{"compound": "rutile TiO2 with 1 In for Ti and 1 V for Ti in 16 formula units", "system": "lowest arrangement found, stress-free, space group Cm", "method": "r²SCAN+rVV10", "remark": "not checked against measurements", "effective coordination number of In": 6, "largest displacement of In from its ideal site [Å]": 0.05, "mean bond length of V [Å]": 1.794, "shortest bond of V [Å]": 1.732, "effective coordination number of V": 4.3, "largest displacement of V from its ideal site [Å]": 0.24}